{"formula": "β-phase Si3N4(0001) covered by 6.0 OH and 6.0 NH per nm²", "case": "reaction O-H* + Hf(NMe2)4 → O-Hf(NMe2)3* + HNMe2 (Hf(NMe2)4 = tetrakis(dimethylamido)hafnium) at a full inhibitor layer of (dimethylamino)trimethylsilane (bound by SiMe3(NMe2) + H* → SiC3H9* + C2H7N; 2.0 per nm²), less one molecule per cell,, A = 1.50 nm², P = 10 Pa", "xc": "transition-state theory on r2SCAN+rVV10", "remark": "not checked against measurements; from a constrained structure, not a true saddle; the slab has a lower form; with estimated vibrations", "log10 of net reaction events per site per second at 150 °C, disregarding competing reactions": 4.1, "log10 of net reaction events per site per second at 250 °C, disregarding competing reactions": 4.1, "log10 of net reaction events per site per second at 350 °C, disregarding competing reactions": 4.0}
{"formula": "bare Ru(0001)", "case": "reaction Hf(OtBu)4 → Hf(OtBu)3* + OtBu* (Hf(OtBu)4 = tetrakis(tert-butoxo)hafnium) at a full inhibitor layer of butanethiol (bound by BuSH → C4H9S* + ½ H2; 5.7 per nm²), 1.57 nm² cell, gas at 10 Pa", "xc": "transition-state theory on rev-vdW-DF2//r2SCAN+rVV10", "remark": "not checked against measurements; a surface atom is drawn up, over an unknown barrier; from a constrained structure, not a true saddle; the final products' energy is unknown; with estimated vibrations", "log10 of net reaction events per site per second at 150 °C, disregarding competing reactions": -113.8, "log10 of net reaction events per site per second at 250 °C, disregarding competing reactions": -93.1, "log10 of net reaction events per site per second at 350 °C, disregarding competing reactions": -79.0}
{"formula": "methylated amorphous SiO2 with 2.8 Si-CH3/nm² and 1.4 OH/nm² (model of SiOCH)", "case": "reaction C-H* + RuO4 → C-(RuO4·H)* at a full inhibitor layer of butanoic acid (bound by nPrCOOH + OH* → C4H7O2* + H2O; 0.7 per nm²), A = 1.45 nm², P = 10 Pa", "xc": "transition-state theory on rev-vdW-DF2//r2SCAN+rVV10", "remark": "not checked against measurements; one patch of a glass that a learned potential made; the slab may have a lower form; with estimated vibrations", "log10 of net reaction events per site per second at 150 °C, disregarding competing reactions": -10.1, "log10 of net reaction events per site per second at 250 °C, disregarding competing reactions": -8.4, "log10 of net reaction events per site per second at 350 °C, disregarding competing reactions": -8.9}
{"formula": "a-HfO2 slab with 6.7 surface OH per nm²", "case": "reaction GeH4 → GeH3* + H* (with the H going to the surface's O), A = 1.19 nm², P = 10 Pa", "xc": "transition-state theory on r2SCAN+rVV10", "remark": "this method missed its lab check on sticking probabilities; a by-product's leaving isn't counted; one patch of a glass that a learned potential made; other bonds change too; the product can fall back, so it assumes a further step that takes 1 s; with estimated vibrations", "log10 of net reaction events per site per second at 150 °C, disregarding competing reactions": -18.2, "log10 of net reaction events per site per second at 250 °C, disregarding competing reactions": -17.3, "log10 of net reaction events per site per second at 350 °C, disregarding competing reactions": -16.7, "log10 of net reaction events per site per second at 450 °C, disregarding competing reactions": -16.2}
{"formula": "a-Al2O3 slab with 7.2 surface OH per nm²", "case": "reaction Mo(CO)6 → Mo(CO)5* + CO at a full inhibitor layer of butanoic acid (bound by nPrCOOH + OH* → C4H7O2* + H2O; 4.5 per nm²), less one molecule per cell,, A = 1.11 nm², P = 10 Pa", "xc": "transition-state theory on ωB97M-V//r2SCAN+rVV10", "remark": "not checked against measurements; an unconfirmed saddle; one patch of a glass that a learned potential made; the reference layer relaxed to a lower form; the slab has a lower form; with estimated vibrations", "log10 of net reaction events per site per second at 150 °C, disregarding competing reactions": -13.7, "log10 of net reaction events per site per second at 250 °C, disregarding competing reactions": -11.3, "log10 of net reaction events per site per second at 350 °C, disregarding competing reactions": -9.6}
{"formula": "bare TiN(100)", "case": "reaction Ru(EtCp)2 → C14H17Ru* + H* (by C-H scission, on the surface's metal atoms; Ru(EtCp)2 = bis(ethylcyclopentadienyl)ruthenium) at a full inhibitor layer of thiophene (bound by thiophene → C4H3S* + ½ H2; 3.9 per nm²), less one molecule per cell,, 1.78 nm² cell, gas at 10 Pa", "xc": "transition-state theory on rev-vdW-DF2//r2SCAN+rVV10", "remark": "not checked against measurements; assumes that the H is carried off; from a constrained structure, not a true saddle; other bonds change too; with estimated vibrations", "log10 of net reaction events per site per second at 150 °C, disregarding competing reactions": -4.9, "log10 of net reaction events per site per second at 250 °C, disregarding competing reactions": -4.1, "log10 of net reaction events per site per second at 350 °C, disregarding competing reactions": -3.6}